First-principles data

amorphous In-Ga-Zn-O (In:Ga:Zn = 1:1:4), O atom (bonded to 1 In and 3 Zn at 1.91 to 2.17 Å), sample 2, generated by quenching, no defect introduced; HSE06 on r2SCAN geometries (remark: such values missed their lab check; a learned potential made the glass); quadrupole coupling C_Q of ¹⁷O: -1.39 MHz
diamond cubic Si, defect pair of substitutional Zn and substitutional Zn (ZnSi–ZnSi), charge -1, spin 1/2, about C2h symmetry, nucleus: Si with 4 Si at 2.34 to 2.36 Å, 2.34 Å from the atom with the most spin, mean of 4 alike; HSE (remark: probably depends on the cell's size); net spin on the atom (in its Voronoi cell): 0.015 electrons; net p spin on the atom (in its PAW sphere): 0.006 electrons; net d spin on the atom (in its PAW sphere): 0.001 electrons
rhombohedral Ca2N (R-3m); r2SCAN + Boltzmann transport with electron-phonon scattering (remark: this method missed its lab check on Hall coefficients for a constant mean free path; without dispersion, so weakly bound layers or chains may lie too far apart; so anisotropic that a polycrystal's value can lie far from the mean); ordinary weak-field Hall coefficient at 295 K (negative if electron-like) (field along a): -11.3 ×10⁻¹⁰ m³/C; ordinary weak-field Hall coefficient at 295 K (negative if electron-like) (field along c): -4.68 ×10⁻¹⁰ m³/C; ordinary weak-field Hall coefficient at 295 K (negative if electron-like) (averaged over directions): -9.07 ×10⁻¹⁰ m³/C
antiferrodistortive SrTiO3, Ti vacancy (VTi), charge -3, spin 1/2, about C1 symmetry, nucleus: O with 2 Ti at 1.97 to 2.07 Å and 3 Sr at 2.70 to 2.80 Å, 2.33 Å from the atom with the most spin; PBEsol on HSE06 geometries (remark: this charge is never the stable one; some of the distortion may be the host's own); isotropic ¹⁷O hyperfine coupling a: -32.8 MHz; axial ¹⁷O hyperfine coupling b (A∥ = a + 2b): -47.8 MHz; quadrupole coupling eQVzz/h of ¹⁷O: -4.65 MHz; net spin on the atom (in its Voronoi cell): 0.312 electrons
bare amorphous InGaZnO4, surface Ga atom (bonded to 3 O, and to Co of the adsorbate; 1.9 Å below the adsorbate-free surface's top heavy atom) beside intact adsorbed CoCp(CO)2, coverage 0.86 per nm²; r2SCAN ΔSCF on r2SCAN+rVV10 geometries (remark: its lab check passed, but had no case like this; one small patch, and a learned potential made the glass; a bond of the surface opens); core-level Ga 2p3/2 binding-energy shift (relative to the substrate's own line): -0.46 eV; initial-state part of the Ga 2p3/2 shift (relative to the substrate's own line): -0.10 eV; final-state (screening) part of the Ga 2p3/2 shift (relative to the substrate's own line): -0.36 eV
the gas-phase dissociation BMe2(O2CH) → BMe2 + O2CH; ωB97M-V//ωB97X-D3(BJ) (remark: not checked against measurements); bond dissociation energy at 0 K: 5.79 eV
6-cation-layer rutile (P42/mnm) TiO2(100) slab in vacuum, biaxially strained by -2%, no adsorbates; PBEsol on r2SCAN+rVV10 geometries (remark: not checked against measurements); surface energy (mean of both faces, relative to the equally strained crystal): 0.85 J/m²; magnitude of the difference between its faces' vacuum levels: 0.01 eV
amorphous In-Ga-Zn oxide (In:Ga:Zn = 1:1:2), O atom (of a hydroxyl; neighbours Zn at 2.14 Å (which has 5 O), In at 2.18 Å (6 O), In at 2.37 Å (6 O); H at 0.967 Å; 0.97 Å from the defect) at interstitial H (charge +1; as a hydroxyl; nearest metals Zn at 2.5 Å, Zn at 2.6 Å, In at 2.7 Å, In at 2.8 Å and Ga at 2.9 Å); r²SCAN (remark: not checked against measurements; a learned potential made the glass; includes a lasting rearrangement of the glass; without the cell's charged background, about 0.2 eV higher per unit of positive charge; with the core hole its sign may differ); initial-state O 1s binding-energy shift (relative to its element's mean in the defect-free film): 0.96 eV; initial-state O 1s binding-energy shift (relative to the same atom without the defect): 1.12 eV